{"formula": "monoclinic TiVO₄(OH)", "sg": "P2₁/c", "case": "(110) facet", "xc": "r2SCAN+U+rVV10", "surface energy σ [J/m^2]": 0.77}
{"formula": "Ti6TaRu7", "sg": "R-3", "case": "(01-12) surface", "xc": "r²SCAN", "surface energy σ [J/m^2]": 2.98}
{"formula": "CuMgInTe3", "sg": "Cm", "case": "(100) surface", "xc": "r2SCAN+rVV10", "remark": "may be polar", "surface energy σ [J/m^2]": 0.52}
{"formula": "orthorhombic GeTe(100) surface", "sg": "Pca2₁", "xc": "r2SCAN+D4", "surface energy σ [J/m^2]": 0.18}